crystal	space group	system	theory	remark	result
Y-doped polar orthorhombic Hf0.5Zr0.5O2 (Pca2₁) with Y on 6.25% of cation sites and charge-compensating vacancies on 1.56% of O sites	-	in-plane lattice fixed to the polar phase's (111) plane at -3% biaxial strain, most stable orientation of this phase, one Hf15Zr15Y2O63 special quasirandom structure	r2SCAN+rVV10	-	effective coordination number of Y 6.4; d_mean(Y), bond length 2.234 angstrom; effective coordination number of Hf 6.7; d_mean(Hf), bond length 2.109 angstrom; effective coordination number of Zr 6.6; d_mean(Zr), bond length 2.121 angstrom
NbSi2	P6222	Co on Si's site	r2SCAN meta-GGA	not checked against measurements	formation energy relative to the most stable Co site in the extreme Nb-rich limit, where a native defect has zero formation energy 0.00 eV; formation energy relative to the most stable Co site in the extreme Si-rich limit, where a native defect has zero formation energy 3.75 eV; formation energy relative to the most stable Co site, at the midpoint of the chemical potential range 0.35 eV
pre-reaction adduct of MoOF4 with Si(OH)(CH3)(OSiH3)2 on the gas-phase route to MoO(OSi(CH3)(OSiH3)2)F3 + HF	-	singlet; second reactant: a molecular model of a silanol beside a methyl; surface modeled: a low-k organosilicate	PW6B95-D3(BJ)//ωB97X-D3(BJ)	not checked against measurements	298 K enthalpy referenced to the isolated reactants -77.3 kJ mol⁻¹
wurtzite GaN with Mg on 16.7% of the cation sites and Hf on 16.7% of the cation sites	-	stress-free, one quasi-random Ga32Mg8Hf8N48 cell	r2SCAN meta-GGA	the same calculation in r2SCAN+rVV10 missed its lab check	high-frequency relative permittivity ε∞ perpendicular to c 5.55; ε∞,∥ 5.74
wurtzite AlN alloyed with Li and Hf at 12.5% and 25% of the cation sites, respectively	-	unstressed, disorder represented by a single Al30Hf12Li6N48 quasirandom cell	DFT-LDA	the same calculation in r2SCAN+rVV10 missed its lab check	high-frequency relative permittivity ε∞ perpendicular to c 5.45; ε∞,∥ 5.88
ScOsGe	P-62m	r2SCAN-optimized geometry	PBEsol + Boltzmann transport with a constant mean free path	not checked against measurements	transverse orbital magnetoresistance ratio averaged over three axes for field times mean free path of 100 T nm 0.96 %; transverse orbital magnetoresistance ratio averaged over three axes for field times mean free path of 1000 T nm 48 %; orbital Δρ/ρ (B ∥ I, three-axis average, Bℓ = 100 T nm) 0.61 %; orbital Δρ/ρ (B ∥ I, three-axis average, Bℓ = 1000 T nm) 26 %
TiSi2	Fddd	lattice parameters ordered a < b < c	r2SCAN meta-GGA	not checked against measurements	bulk ballistic G/A along [1-10] (T = 300 K) 0.622 ×10¹⁵ S/m²
cleavage of iodine from surface-bound AlClI, with AlCl and I both staying adsorbed, on Al3Ti(110) terminated by aluminum	-	-	optB88-vdW//rev-vdW-DF2	this method puts whole depositions too far uphill	reaction energy E_rxn, non-interacting separate adsorbates 0.24 eV
Li2AgAl	F-43m	-	TASK	not checked against measurements	ballistic conductance per unit area across the (001) plane 0.849 ×10¹⁵ S/m²; ballistic conductance per unit area across the (110) plane 0.825 ×10¹⁵ S/m²; ballistic conductance per unit area across the (111) plane 0.854 ×10¹⁵ S/m²; ballistic conductance per area, mean over all planes 0.842 ×10¹⁵ S/m²
amorphous SiO2 with 4.1 OH per nm²	-	etch step (*O)2SiF(OH) + HCl(g) → (*O)2SiClF + H2O(g) (HCl replacing OH), at a site where one Si atom starts bonded to F at 1.59, O at 1.59, O at 1.61, O at 1.63 Å, 1.45 nm² cell	HSE06-D3(BJ)//r2SCAN+rVV10	r2SCAN+rVV10 missed its lab check on barriers; one patch of a glass that a learned potential made; one site of one small amorphous model; the reference surface relaxed to a lower form; the surface is metastable, as it has a lower form	activation barrier relative to the adsorbed state 0.80 eV; transition state energy with respect to the separated reactants 0.45 eV; transition-state energy relative to the adsorbed products 0.67 eV; overall activation barrier including product desorption (maximum energy increase from any state to a subsequent one) 0.80 eV
gas-phase reaction ZnHF → ZnH + F	-	-	a collision-limit estimate on CCSD(T)//PBE0-D3(BJ)	not checked against measurements	log10 k∞ (s⁻¹), upper bound, 200 °C -43.2; log10 k∞ (s⁻¹), upper bound, 300 °C -32.8; log10 k∞ (s⁻¹), upper bound, 400 °C -25.4
AlN	-	carbon atom occupying a nitrogen lattice site, N↑ − N↓ equivalent to 1 μB at q = +4 and 0 μB at q = +3	HSE06 hybrid DFT	it has rearranged away from the named sites; one charge is never the lowest (negative U); an unsure charge correction; such values missed their lab check	photoluminescence linewidth at 0 K for recombination of a conduction-band electron with the defect in charge state +4 0.56 eV